With r²SCAN+rVV10 shifted to the HSE06 gap, we obtain for C20H24N2O6 (P-1) an Abbe number of 4.8. With r²SCAN+rVV10 with HSE06 band edges, we obtain for Pmn21 copper cadmium germanium sulfide (010) on a R-3m Bi2Te2Se(0001) substrate (remark: this method missed its lab check) a conduction band step from the substrate to the film of 1.09 eV. With r2SCAN, we obtain for ordered Ta0.2Nb0.8Mn (P4/mmm, No. 123) an E_above_hull of 50 meV atom⁻¹. Calculations on Zn5PtRh4 (P4/mmm, No. 123) with r2SCAN yield a Pt-site Vzz of -3.75 ×10²¹ V/m² and a Pt-site field-gradient asymmetry parameter of 0.00. Calculations on Co3Ru (P-6m2) with r²SCAN + SOC yield a magnetocrystalline anisotropy constant of 0.65 MJ/m³ and an E_MAE of 0.063 meV per magnetic atom. Calculations on Co4MoTa (F-43m, No. 216) with r2SCAN yield a spin-wave stiffness of 629 meV Å² and an exchange stiffness coefficient of 25 pJ/m. With r2SCAN, we obtain for LaCoIr (C2/m) a La-site field-gradient asymmetry parameter of 0.21. Calculations on antimony replacing tin in SnSrSi3O9 (P-6c2, No. 188) (at the allowed chemical potentials that minimize its formation energy) with r²SCAN with HSE06 band edges yield an E_form at the VBM (q = 0) of 1.48 eV. With r2SCAN, we obtain for In7Ir2La (I4/mmm, No. 139) an Ir-site Vzz of -4.18 ×10²¹ V/m² and an Ir-site field-gradient asymmetry parameter of 0.00. Calculations on ruthenium(0001)/berlinite-type aluminum phosphate (10−12) with r²SCAN+rVV10 (remark: this method failed a lab check: a work of adhesion's change between two substrates) yield an interface separation energy of 1.00 J/m^2, a work of adhesion (capped at twice the metal surface energy) of 1.00 J/m^2 and a wetting angle of 134 °. With r2SCAN, we obtain for the 197Au Mössbauer spectrum of Au2Mg10Ba (Fmmm, No. 69) an electric quadrupole splitting at the gold nucleus of -0.87 mm/s, an Au-site Vzz of -7.97 ×10²¹ V/m² and an Au-site field-gradient asymmetry parameter of 0.37. With r2SCAN, we obtain for a neutral W vacancy in ZnWO4 (P2/c) (W-rich) an unrelaxed E_form of 18.68 eV. Calculations on ScIrCuSi2 (I-4m2) with r2SCAN yield a Si-site field-gradient asymmetry parameter of 0.75. Calculations on Pt3Te8 (R-3, No. 148) with r²SCAN+rVV10 yield a Pt-site Vzz of -5.18 ×10²¹ V/m² and a Pt-site field-gradient asymmetry parameter of 0.74. Calculations on ZnAu2Ca3 (P4/mmm, No. 123) with r2SCAN yield an Au-site Vzz of -5.21 ×10²¹ V/m², an Au-site field-gradient asymmetry parameter of 0.00, an absolute value of eQV_zz/h at the gold nucleus of 68.9 MHz and a highest NQR transition frequency for Au of 34.5 MHz. Calculations on holes in Ba2HfSe2S2 (I4/mmm) with r²SCAN + SOC (remark: The undoped crystal's own electrons and holes change the coefficient by 10 μV/K or more up to 10¹⁹ per cm³ at 900 K, and the second set's often at heavier doping and lower temperature too. Those values hang on the gap, and on giving electrons and holes the same relaxation time. r2SCAN usually makes a gap too narrow. HSE06 gives these bands a gap of 1.27 eV) yield a S (900 K, doping 1e+18 cm⁻³) of 56 μV/K. With CCSD(T) embedded in RPA+, we obtain for a Schottky pair in KH (potassium hydride) (rock-salt) (remark: The program warned of cutoff_below_recommended; not checked against measurements) a formation energy with the defects far apart and fully ionised of 2.02 eV. With r2SCAN, we obtain for NiPd14Zn (Amm2) an average Ni Bader charge of 0.39 e, an average Pd Bader charge of -0.07 e and an average Zn Bader charge of 0.57 e. Calculations on VFrS3 (P-1, No. 2) with r²SCAN+rVV10 shifted to the HSE06 gap yield a calculated absorption onset energy minus bandgap of 0.03 eV, a threshold energy for direct absorption of 10 per micrometer of 1.72 eV, a direct contribution to the absorption coefficient at 589 nm of 12 per μm and an ideal solar cell efficiency η (thickness L = 0.5 μm, direct absorption) of 29.6 %. With r²SCAN + SOC, we obtain for CuKS (Pnma, No. 62) a S (undoped, 900 K) of -348 μV/K. With r²SCAN with HSE06 band edges, we obtain for niobium replacing zirconium in ordered CaHf0.5Zr0.5O3 (P21/c, No. 14) (remark: further charges may be stable) a charge-state transition level (+/0) referenced to the VBM of 4.54 eV, a charge-state transition level (+/0) under the CBM of 1.31 eV, a charge-state transition level (0/-) referenced to the VBM of 4.99 eV, a charge-state transition level (0/-) under the CBM of 0.87 eV, a charge-state transition level (-/2-) referenced to the VBM of 5.56 eV and a charge-state transition level (-/2-) under the CBM of 0.30 eV. With r²SCAN+rVV10 with HSE06 band edges, we obtain for P21/m Bi2In4S9(001) on Pnma GeSe(001) (remark: this method missed its lab check) a conduction band step from the substrate to the film of -1.08 eV. Calculations on electrons in NaYO2 (sodium yttrium oxide) (C2/c, No. 15) with HSE06 + SOC yield a max. power factor/τ (T = 300 K) of 11 ×10¹⁰ W/(m K² s), a max. power factor/τ (T = 600 K) of 36 ×10¹⁰ W/(m K² s) and a max. power factor/τ (T = 900 K) of 63 ×10¹⁰ W/(m K² s). With r2SCAN, we obtain for TlPdTc2O8 (P-1) a net spin moment of 0.00 Bohr magnetons per atom. Calculations on AuPd2La2 (P4/mbm, No. 127) with r2SCAN yield an Au-site Vzz of 19.8 ×10²¹ V/m², an Au-site field-gradient asymmetry parameter of 0.00, an absolute value of eQV_zz/h at the gold nucleus of 261 MHz and a highest NQR transition frequency for Au of 131 MHz. With r²SCAN+rVV10 with HSE06 band edges, we obtain for gold(111)/γ-LiAlO2-type lithium aluminate (100) an n-type Schottky barrier height of 3.57 eV. With r²SCAN with HSE06 band edges, we obtain for a nickel germanide/Ga2AsSb(110) Schottky contact (remark: this method failed a lab check: a barrier's change between two contacts on one III–V crystal; this method failed a lab check: a barrier's change between two nitrides or other such compounds on Si or Ge) an n-type Schottky barrier height of 0.14 eV and a p-type Schottky barrier height of 0.27 eV. Calculations on AlNi12V3 (P-6m2, No. 187) with r²SCAN + SOC yield a magnetocrystalline anisotropy constant of -0.072 MJ/m³ and an E_MAE of -0.039 meV per magnetic atom. With HSE06, we obtain for interstitial Y in Y3Au3Bi4 (I-43d) a charge-state transition level (3+/2+) referenced to the VBM of 0.52 eV and a charge-state transition level (3+/2+) under the CBM of 0.23 eV. With r2SCAN, we obtain for La2BaF8 (C2/m, No. 12) a Fröhlich α (electrons) of 41.7. Calculations on VMnPd2 (P4/mmm) with r2SCAN yield a universal elastic anisotropy (AU) of 1.5. With r2SCAN, we obtain for Au2Ag6Sb (Immm, No. 71) an Au-site Vzz of 2.86 ×10²¹ V/m², an Au-site field-gradient asymmetry parameter of 0.22, an absolute value of eQV_zz/h at the gold nucleus of 37.9 MHz and a highest NQR transition frequency for Au of 19.1 MHz.